First-principles data

compound & space group & method & energy of formation [eV/atom] \\
\hline
Pd$_2$Te$_3$Tl & #164 & r2SCAN meta-GGA & -0.42 \\
Cs2Fe(SO4)2 & C2/m & r2SCAN meta-GGA & -1.75 \\
Cs2NbOCl4F & I4mm & r2SCANh & -2.35 \\
BiLi$_3$N$_2$ & #8 & r2SCAN meta-GGA & -0.22 \\
CuHf$_2$Re & #225 & r2SCAN meta-GGA & -0.30 \\
GeSr$_2$ & #225 & r2SCAN meta-GGA & -0.64 \\
IrW$_3$ & #194 & r2SCAN meta-GGA & 0.17 \\
Ta & #229 & DFT (PBE) & 0.00 \\